crystal	symmetry	system	method	average outward movement of the atoms coordinating the defect site [Å]	largest host-atom relaxation distance [Å]
LaZrN₂	R3̄m, #166	neutral N monovacancy, 28-atom host supercell	r2SCAN	0.129	0.130